Computed values

Formula  System  Functional  Remark  Result
parallel-stacked bilayer MoS₂ in AbA BcB registry  with -1% biaxial strain applied, stacking notation starts at the bottom, capitals mark anions  r2SCAN+rVV10  not checked against measurements  absolute Γ-point VBM position (referenced to the vacuum above) -5.809 eV; layer-projected weight of the valence band maximum (VBM) on layer 1 from the bottom 47 %; layer-projected weight of the valence band maximum (VBM) on layer 2 from the bottom 53 %; E_CBM at wave vector 0.53 × ΓK w.r.t. the vacuum above the top surface -4.292 eV; share of the CBM partial charge density in layer 1 from the bottom 59 %; share of the CBM partial charge density in layer 2 from the bottom 41 %
AbA-BcB-stacked parallel H-MoTe₂ bilayer  under a normal load of 0.5 GPa, stacking sequence read from the bottom, uppercase = anion  HSE06 on r2SCAN+rVV10 geometries  not checked against measurements  valence band maximum at the K point with respect to the top-surface vacuum level -5.209 eV; layer-projected weight of the valence band maximum (VBM) on layer 1 from the bottom 1 %; layer-projected weight of the valence band maximum (VBM) on layer 2 from the bottom 99 %; E_CBM(K) − E_vac (top side) -3.756 eV; share of the CBM partial charge density in layer 1 from the bottom 100 %; share of the CBM partial charge density in layer 2 from the bottom 0.00 %
monolayer WS₂ on bilayer MoS₂ in the AbA CaC AbA stacking configuration  stacking written from the bottom layer up, anion sites capitalized, lattice mismatch fully accommodated by strain  HSE06 on r2SCAN+rVV10 geometries  not checked against measurements  absolute Γ-point VBM position (referenced to the vacuum above) -5.773 eV; layer-projected weight of the valence band maximum (VBM) on layer 1 from the bottom 12 %; layer-projected weight of the valence band maximum (VBM) on layer 2 from the bottom 48 %; layer-projected weight of the valence band maximum (VBM) on layer 3 from the bottom 40 %; E_CBM(K) − E_vac (top side) -4.248 eV; share of the CBM partial charge density in layer 1 from the bottom 0.00 %
4-layer stack of GaS in AbbA BccB CaaC AbbA stacking  sites labeled bottom to top, uppercase for anions and lowercase for cations  r2SCAN+rVV10  not checked against measurements  valence band edge Ev relative to the upper vacuum level (at fractional position 0.03 along the line from Γ to K) -5.978 eV; layer-projected weight of the valence band maximum (VBM) on layer 1 from the bottom 12 %; layer-projected weight of the valence band maximum (VBM) on layer 2 from the bottom 36 %; layer-projected weight of the valence band maximum (VBM) on layer 3 from the bottom 38 %; layer-projected weight of the valence band maximum (VBM) on layer 4 from the bottom 14 %; E_CBM at M w.r.t. the vacuum above the top surface -3.904 eV
an SnS-type monolayer of SnS  at +2% strain along the zigzag axis with the other axis held, relaxed from a polar start  r2SCAN+rVV10  not checked against measurements  absolute Γ-point VBM position (referenced to the vacuum above) -4.985 eV; E_CBM at wave vector 0.80 × ΓY w.r.t. the vacuum above the top surface -3.007 eV
AbBcA BaCcB structure of bilayer α-In₂Se₃ with octahedral sides in and tetrahedral sides out  under a normal load of 4 GPa, stacking sequence read from the bottom, uppercase = anion  r2SCAN+rVV10  not checked against measurements; a layer's own planes slip at some shifts, so it may keep its form only by symmetry  valence band edge Ev relative to the upper vacuum level (at fractional position 0.42 along the line from Γ to K) -4.964 eV; layer-projected weight of the valence band maximum (VBM) on layer 1 from the bottom 51 %; layer-projected weight of the valence band maximum (VBM) on layer 2 from the bottom 49 %; Γ-point CB edge position vs. top vacuum level -4.233 eV; share of the CBM partial charge density in layer 1 from the bottom 48 %; share of the CBM partial charge density in layer 2 from the bottom 52 %
AbA-BcB-CaC-AbA-BcB stacked WS₂ with layer number N = 5  sites labeled bottom to top, uppercase for anions and lowercase for cations  rev-vdW-DF2  not checked against measurements  valence band edge Ev relative to the vacuum above the top surface -5.454 eV; conduction band minimum relative to the top vacuum level -4.418 eV
5-layer stack of BN in Ab Ba Ab Ba Ab stacking  sites labeled bottom to top, uppercase for anions and lowercase for cations  rev-vdW-DF2  not checked against measurements  valence band edge Ev relative to the vacuum above the top surface -6.027 eV; conduction band minimum relative to the top vacuum level -1.807 eV
a bilayer of H-MoSTe (Te-Mo-S from the bottom) on WSe2 in AbA CaC stacking  sites lettered from the bottom, anions in capitals, strained to a common lattice  rev-vdW-DF2  not checked against measurements  valence band edge Ev relative to the vacuum above the top surface -6.157 eV; conduction band minimum relative to the top vacuum level -5.171 eV
monolayer of NbOBr₂ isostructural with NbOI₂  at +4% strain along the metal-oxygen chain axis with the other axis held, relaxed from a polar start  r2SCAN+rVV10  not checked against measurements  valence band maximum relative to the vacuum above (at X) -5.932 eV; E_CBM(Y) − E_vac (top side) -4.510 eV
AbA BaB configuration of single-layer WSSe atop single-layer MoSe₂ with the Se face of the Se-W-S sandwich in contact  stacking written from the bottom layer up, anion sites capitalized, lattice mismatch fully accommodated by strain  rev-vdW-DF2  not checked against measurements  valence band edge Ev relative to the vacuum above the top surface -5.890 eV; conduction band minimum relative to the top vacuum level -4.753 eV
untwisted (0°) bilayer of PtS₂ atop HfS₂ with the stacking sequence AbC AbC  stacking written from the bottom layer up, anion sites capitalized, lattice mismatch fully accommodated by strain  rev-vdW-DF2 with spin-orbit coupling  not checked against measurements  valence band edge Ev relative to the upper vacuum level (at fractional position 0.27 along the line from Γ to K) -6.292 eV; layer-projected weight of the valence band maximum (VBM) on layer 1 from the bottom 19 %; layer-projected weight of the valence band maximum (VBM) on layer 2 from the bottom 81 %; E_CBM at M w.r.t. the vacuum above the top surface -5.523 eV; share of the CBM partial charge density in layer 1 from the bottom 99 %; share of the CBM partial charge density in layer 2 from the bottom 1 %
bilayer of GaSe-type In2SSe (Se-In-In-S from the bottom) on InSe in AbbA BccB stacking  stacking written from the bottom layer up, anion sites capitalized, lattice mismatch fully accommodated by strain  rev-vdW-DF2 with spin-orbit coupling  not checked against measurements  valence band edge Ev relative to the upper vacuum level (at fractional position 0.19 along the line from Γ to K) -6.100 eV; layer-projected weight of the valence band maximum (VBM) on layer 1 from the bottom 48 %; layer-projected weight of the valence band maximum (VBM) on layer 2 from the bottom 52 %; Γ-point CB edge position vs. top vacuum level -5.126 eV; share of the CBM partial charge density in layer 1 from the bottom 40 %; share of the CBM partial charge density in layer 2 from the bottom 60 %
bilayer van der Waals heterostructure of SnS₂ on HfS₂ in the antiparallel AbC AcB configuration  stacking written from the bottom layer up, anion sites capitalized, lattice mismatch fully accommodated by strain  rev-vdW-DF2 with spin-orbit coupling  not checked against measurements  absolute Γ-point VBM position (referenced to the vacuum above) -6.506 eV; layer-projected weight of the valence band maximum (VBM) on layer 1 from the bottom 99 %; layer-projected weight of the valence band maximum (VBM) on layer 2 from the bottom 1 %; E_CBM at M w.r.t. the vacuum above the top surface -5.424 eV; share of the CBM partial charge density in layer 1 from the bottom 2 %; share of the CBM partial charge density in layer 2 from the bottom 98 %
AbA CaC configuration of single-layer WSSe atop single-layer WSe₂ with the S face of the S-W-Se sandwich in contact  stacking written from the bottom layer up, anion sites capitalized, lattice mismatch fully accommodated by strain  HSE06 on r2SCAN+rVV10 geometries  not checked against measurements  valence band maximum at the K point with respect to the top-surface vacuum level -4.697 eV; layer-projected weight of the valence band maximum (VBM) on layer 1 from the bottom 100 %; layer-projected weight of the valence band maximum (VBM) on layer 2 from the bottom 0.00 %; E_CBM(K) − E_vac (top side) -3.452 eV; share of the CBM partial charge density in layer 1 from the bottom 0.00 %; share of the CBM partial charge density in layer 2 from the bottom 100 %
monolayer MoS2 on a polar monolayer of CuInP2S6  2×2 on 1×1 cells, the polar layer strained to fit, the polar layer's dipole towards MoS2, which lies on its side with the Cu  rev-vdW-DF2  not checked against measurements  valence band edge Ev relative to the vacuum above the top surface -6.168 eV; conduction band minimum relative to the top vacuum level -4.859 eV